Simulation summary

## PdCu2Sn4 (space group No. 166)
r2SCAN+rVV10 results
density of states within about 0.2 eV of the Fermi level: 0.343 states/eV per atom

## Cu2PtIn (space group No. 139)
SG4 results
density of states within about 0.2 eV of the Fermi level: 0.344 states/eV per atom
mean Fermi velocity: 9.966 10⁵ m/s

## 3R-TaSe2 (space group R3m), +4.5% shear strain between [1-100] and [11-20]
LDA (VWN) results
density of states within about 0.2 eV of the Fermi level: 0.804 states/eV per atom
mean Fermi velocity: 2.662 10⁵ m/s

## ScSbSe (space group No. 129), +1.5% uniaxial strain along [001]
r2SCAN+SOC results
density of states within about 0.2 eV of the Fermi level: 0.412 states/eV per atom
energy relative to the unstrained cell: 1.644 meV/atom
uniaxial stress, positive in tension: 1.453 GPa

## W4MoC5 (space group No. 38)
DFT (r2SCAN) results
density of states within about 0.2 eV of the Fermi level: 0.145 states/eV per atom

## Ni2AgCuIn2 (space group No. 156), -3% biaxial strain in the (11-20) plane
hybrid DFT (HSE06) results
density of states within about 0.2 eV of the Fermi level: 0.327 states/eV per atom
mean in-plane stress, positive in tension: -6.505 GPa

## AlLaZnIn2 (space group No. 107)
AM05 results
density of states within about 0.2 eV of the Fermi level: 0.300 states/eV per atom

## Zr3Cd3Cu2 (space group No. 189)
WC results
density of states within about 0.2 eV of the Fermi level: 0.867 states/eV per atom